Computed values

Compound	Symmetry	Functional	Remark	Result
Ge2AlTaO6	Pmm2	MS-PBEl	doubtful	hole effective mass (harmonic mean over directions) 0.687 m₀
Hf2V2C3	I4/mmm	r2SCAN	-	average volume per atom 12.1 Å³ per atom
SnGe7C2	I-4m2	GFN1-xTB (tight binding)	without LO-TO splitting	highest optical phonon frequency at Γ 435 1/cm
W5Mo4	I4/mmm	MACE-MPA-0 (machine-learned potential)	-	average volume per atom 15.9 Å³ per atom